DFT results

Calculations on interfacial Sn in the Rh(111)/Al2O3(0001) coincidence interface (alpha polymorph of Al2O3, Al-terminated) (most stable site, one solute atom per 0.75 nm², matched at 3:1 surface cells, rotated by 30°, Al2O3 strained by -2.2% and -2.2%) with DFT (r2SCAN) (remark: an idealized interface, with no sites tried inside the Al2O3; a lower structure may exist; a lower, rearranged form isn't counted; the host has moments that may be an artifact) yield a minimum Sn-Rh distance from the solute of 2.72 angstrom, a Bader charge of the Sn solute of 0.94 e and a site volume of the Sn solute from Voronoi tessellation of 14.5 Å^3.